First-principles data

c-diindium trioxide, substitutional Mo on the In site (MoIn), charge +1, spin 1, on the In site with 6 O at a mean 2.19 Å, about C2 symmetry, nucleus: In with 6 O at 2.11 to 2.24 Å, 3.85 Å from the atom with the most spin, mean of 2 alike
functional: DD-PBE0 on HSE06 geometries
CQ(¹¹⁵In): -139 MHz
site spin magnetisation (Voronoi-cell integration): 0.001 electrons

boron nitride (F-43m), H-Mg pair (H(i)–Mg(B)), charge -1, spin 1/2, about C3v symmetry, nucleus: N with 4 B at 1.56 to 1.59 Å, 3.14 Å from the atom with the most spin, mean of 3 alike
functional: r2SCAN on HSE06 geometries
remark: this charge is never the stable one
site spin magnetisation (Voronoi-cell integration): 0.003 electrons

C dangling bond (backed by three C, a C on a Si site of the top layer) with added S near the interface of SiO2 on the polar faces of 4H-SiC (model 4), interface 1 (SiO2 on the silicon face, (0001), of 4H-SiC), 1.1 Å into the 4H-SiC
functional: HSE06
remark: one site in one model; shallow levels aren't counted; a lower structure may be missing; a nearby site is lower; a lower state of another sort isn't counted; its depth differs with its charge
favoured charge state with the Fermi energy at the 4H-SiC VBM: 1 e
q(EF = EC), 4H-SiC: -1 e

(0001) surface of β-Si3N4 bearing 6.0 NH2 and 6.0 NH per square nanometer, gain peak (mostly the N-H stretch of hydrogen-bonded NH2 bonded to Hf and Si; the lower in wavenumber of 2 such) in the infrared difference spectrum (after less before, reacting groups only, field normal to the surface, 20 cm-1 line width) of the step N-HfCl3* + NH3 → N-HfCl2(NH2)* + HCl (earlier: HfCl4 binds at N-H and loses Cl as HCl), cell area 1.5 nm²
functional: r2SCAN+rVV10
remark: such values missed their lab check in r2SCAN+rVV10; the product may have lower forms
harmonic frequency: 3194 cm-1

HfSiO4 (I41/amd), F on O's site next to interstitial H, charge -1, spin 1/2, about C1 symmetry
functional: HSE06
remark: this charge is never the stable one
total spin population on the F atoms: 0.03 electrons
total spin population on the H atoms: 0.08 electrons
total spin population on the Hf atoms: 0.65 electrons
total spin population on the O atoms: 0.20 electrons
total spin population on the Si atoms: 0.04 electrons

amorphous SiO2 surface at a coverage of 4.1 OH per nm², surface O atom (bonded to Si; accepting an H bond from O; 0.7 Å below the adsorbate-free surface's top heavy atom) beside intact adsorbed OH, coverage 0.69 × 10¹⁴ cm⁻²
functional: r2SCAN ΔSCF on r2SCAN+rVV10 geometries
remark: its lab check passed, but had no case like this; one small patch, and a learned potential made the glass; the surface is metastable, as it has a lower form; a bond of the surface opens; less sure, as electrons probably drifted into a level that the hole pulls down; about the mean of a spin-split line
EB(O 1s) (adsorbate-free surface E_vac = 0, calibrated to one experimental line): 539.66 eV
O 1s binding energy shift relative to the substrate peak: 1.46 eV
final-state contribution to the O 1s core-level shift relative to the substrate peak: 0.44 eV

amorphous GaZnO_x (Ga/Zn = 1/2), O atom (of those within 4 Å) whose 1s level changes most at interstitial H (charge -1)
functional: LAK on r2SCAN geometries
remark: such values missed their lab check; a learned potential made the glass; some sites include a lasting rearrangement of the glass; most sites probably have a lower form
mean absolute nuclear quadrupole coupling constant C_Q of oxygen-17 across 29 sites: 3.85 MHz
min abs(C_Q) of ¹⁷O over 29 sites: 1.23 MHz
maximum magnitude of the ¹⁷O quadrupolar coupling constant C_Q over 29 sites: 6.06 MHz
standard deviation (1σ) of the magnitude of the ¹⁷O quadrupolar coupling constant C_Q over 29 sites: 1.45 MHz
6-site mean of the magnitude of C_Q = eQV_zz/h for O-17 bound to 2 Ga and 1 Zn: 5.00 MHz
8-site mean of the magnitude of C_Q = eQV_zz/h for O-17 bound to 1 Ga and 2 Zn: 5.03 MHz

conversion of adsorbed O3 to adsorbed O2 plus adsorbed oxygen on Ru(10-15) covered beforehand by 0.6 p-cymene per nm², 1.69 nm² cell, cymene: p-cymene
functional: rev-vdW-DF2
remark: this method missed its lab check on clean surfaces' barriers; the search may have missed a lower arrangement of the layer; no saddle, as the path falls straight to the products; a reactant or product has no intact minimum
apparent barrier along the proposed path, referenced to the gas-phase reactant: -3.88 eV

α-aluminum(III) oxide, substitutional Te on the O site (TeO), spin-polarized, total moment 1 μB at charge state +3 and 0 μB at charge state +2, not the lowest-energy structure but a metastable one at charge state +3
functional: HSE06
remark: one charge is never the lowest (negative U); such barriers missed their lab check, and real ones can be far lower
classical hole-capture energy barrier from the crossing of the configuration-coordinate curves, initial charge +2: 0.19 eV
Marcus barrier for hole capture in charge state +2: 0.12 eV

the reaction MoOBr2* → MoOBr* + Br* on Si-terminated Mo3Si(110) precovered with 11.8 O per nm², 1.35 nm² cell
functional: rev-vdW-DF2
remark: this method missed its lab check on clean surfaces' barriers; the surface itself rearranges; the layer rearranges into a higher form than its reference, and a lower one may exist; the layer has a lower arrangement that the search missed; the saddle has no imaginary mode on a rigid slab
activation energy from the adsorbed reactant: 0.18 eV

pristine Ir(111), Co atom (bonded to 4 C, and to 2 Ir of the surface) of intact adsorbed dicobalt hexacarbonyl tert-butylacetylene, coverage 0.63 × 10¹⁴ cm⁻²
functional: PBEsol ΔSCF on r2SCAN+rVV10 geometries
remark: not checked against measurements; partly dissociated, with a bond stretched by over 18%; at best metastable, as a reacted form is lower; less sure for a transition metal in a compound
core-level Co 2p3/2 binding-energy shift (relative to Co bonded to 5 C and Co in gaseous CCTBA, after adding the adsorbate-free surface's work function): -2.34 eV

decomposition of CH3CH2I* to C2H5* + I* over Mo(110) in the presence of coadsorbed cyclopentadienyl (Cp) at 2.3 nm⁻², surface cell area 1.75 nm²
functional: harmonic transition-state theory on optB88-vdW//rev-vdW-DF2
remark: the same calculation in rev-vdW-DF2 missed its lab check on clean surfaces' barriers; any barrier to entering the layer is left out
log10 γ (reaction probability per gas-phase collision with the surface, no blocking by the layer, 300 °C): 0.0

aqueous oxidation of an edge Si(OH)2-Si linkage in an H-terminated 10-atom Si cluster that represents the (100) surface, by H2O2 in the presence of NH3, nonconcerted oxidation, 3 additional explicit H₂O, 1 M preformed etchant complex
functional: ωB97M-V/C-PCM//B3LYP-D4
remark: this method missed its lab check
overall free-energy barrier ΔG‡ (25 °C, largest climb from the reactants or any earlier minimum): 53.9 kJ mol⁻¹
log10(k_Eyring/s⁻¹) per bond at 25 °C with 1 mol/L pre-associated etchant: 3.4

transition state of the gas-phase ligand metathesis of SiF4 with SiH(CH3)3 yielding SiHF3 and SiF(CH3)3, singlet reaction channel
functional: ωB97X-D3(BJ)
breaking Si–F bond length: 1.79 Å
Si-F Mayer bond order (breaking bond): 0.68
breaking Si–H bond length: 1.78 Å
Si-H Mayer bond order (breaking bond): 0.37
d(Si–H) of the forming bond: 1.56 Å
Mayer bond order (MBO) of the Si–H bond being formed: 0.59

sulfur on the oxygen site near the a-Al2O3/1L-MoS2 interface, distance to interface 1 = 3.6 Å, in a-Al2O3, Al coordination number 3
functional: HISS
remark: one site in one model; includes a wider rearrangement of the stack; not converged with the cell's size; the same calculation in HSE06 missed its lab check
U_eff = E(q+1) + E(q−1) − 2E(q) at q = +1: -0.68 eV

pristine Rh(111), ordered monolayer of the thiol C11H24S (R-SH → RS* + ½ H2, R = undecyl), grafting density 4.02 molecules/nm², 1 per simulation cell
functional: r2SCAN+rVV10 on rev-vdW-DF2 geometries
remark: not checked against measurements
average reaction energy per adsorbate (uncoated surface and gas as reference, negative = favourable): -3.09 eV
bare-surface work function Φ0: 5.24 eV

anatase (titanium(IV) oxide), substitutional Mg on the Ti site (MgTi), μ_tot(q = +2) = 2 μB, μ_tot(q = +1) = 1 μB
functional: DD-r2SCAN
remark: the same atoms are lower as another defect; such values missed their lab check
vertical emission energy for radiative electron capture at charge state +2: 1.72 eV

Ti(0001) with 0.8 Br per nm² on its terrace, etch step *TiBr + *Br → TiBr2(g) (the Ti is an adatom, and takes Br from the terrace), 1.19 nm² cell
functional: r2SCAN+rVV10
remark: other bonds change too; r2SCAN+rVV10's magnetism here may be an artefact; the open-shell product is less sure
zero-point contribution to ΔE_rxn to the separated products: -0.04 eV

CH3N(CH3)CH2CH2NCH2* fragmentation step giving CH3N(CH3)CH2CH2N* + CH2* on a CoSi2(110) slab with an Co/Si mixed termination
functional: r2SCAN+rVV10//rev-vdW-DF2
remark: not checked against measurements
ΔE_rxn (species adsorbed separately): -0.98 eV

surface reaction SiF3_ads → SiF2_ads + F_ads on single-crystal Pt(111)
functional: optB88-vdW//rev-vdW-DF2
remark: the same calculation in rev-vdW-DF2 missed its lab check
activation energy from the adsorbed reactant: 1.80 eV

orthorhombic antipolar Hf0.75Zr0.25O2 (space group No. 61, Pbca) containing germanium on 3.12% of its cation sites, relaxed lattice parameters and positions (zero stress), one Hf23Zr8GeO64 SQS, no configurational averaging
functional: PBEsol
remark: not checked against measurements
calculated Eg (counting any defect levels): 3.43 eV

amorphous GaZnO_x (Ga/Zn = 5/1), 14 non-hydroxyl O atoms (those within 4 Å of the defect) at interstitial H (charge +1; as a hydroxyl; nearest metals Ga at 2.5 Å, Ga at 2.6 Å, Ga at 2.6 Å, Ga at 2.7 Å and Ga at 3.3 Å)
functional: r²SCAN
remark: not checked against measurements; a learned potential made the glass; includes a lasting rearrangement of the glass; without the cell's charged background, about 0.2 eV higher per unit of positive charge
mean initial-state chemical shift in O 1s binding energy with respect to the same sites in the defect-free host: -0.03 eV

aqueous-phase scission of the germanium–oxygen bond in Ge(OGeH3)2(OH)-OGeH3 (a molecular model for GeO2) by H3PO4, 3 additional explicit water molecules, 1 M etchant, associative mechanism
functional: ωB97M-V/SMD//B3LYP-D4
remark: this method missed its lab check
electronic energy of the post-reaction complex with respect to the separated reactants: -50.7 kJ mol⁻¹

ZnO (space group P63mc) doped with 2.6×10²¹ cm⁻³ As (6.25% of the Zn sublattice), neutral dopant array, unrelaxed cell (undoped r2SCAN lattice), site symmetry m, SOC off
functional: HSE06 on r2SCAN geometries
remark: not checked against measurements
EF relative to the CB edge (undoped host, rigid bands, equal number of added electrons): 1.760 eV
N(EF) of the undoped host with rigid bands filled to the same electron concentration: 3.1e+21 per eV per cm³